Calculated properties

formula  case  functional  remark  result
amorphous In-Ga oxide (In:Ga = 2:1)  O atom (bonded to 3 In and 1 Ga; 3.61 Å from the defect) at interstitial H (charge -1; as H on metal; nearest metals In at 1.7 Å, Ga at 2.6 Å, In at 2.8 Å, In at 3.0 Å and In at 3.4 Å)  DFT (r2SCAN)  such values missed their lab check; a learned potential made the glass; usually not the lowest form at this charge; includes a lasting rearrangement of the glass  ¹⁷O quadrupolar coupling constant C_Q 3.85 MHz; quadrupolar asymmetry 0.24
silicon (Si)  complex formed by a B substitutional and a Pt substitutional (BSi–PtSi), most favourable atomic arrangement for each defect charge  hybrid DFT (HSE06)  -  thermodynamic transition level ε(0/-1) relative to the valence band maximum at a hydrostatic volumetric strain of -1.5% 0.707 eV; thermodynamic transition level ε(0/-1) relative to the valence band maximum at a hydrostatic volumetric strain of +1.5% 0.734 eV; charge transition level ε(0/-1) relative to the VBM at -2% biaxial strain in the (001) plane, most favorable defect orientation 0.414 eV; charge transition level ε(0/-1) relative to the VBM at +2% biaxial strain in the (001) plane, most favorable defect orientation 0.515 eV; (0/-1) charge transition level above the VBM at -1% strain under uniaxial stress along [110], most favorable defect orientation 0.609 eV; (0/-1) charge transition level above the VBM at +1% strain under uniaxial stress along [110], most favorable defect orientation 0.644 eV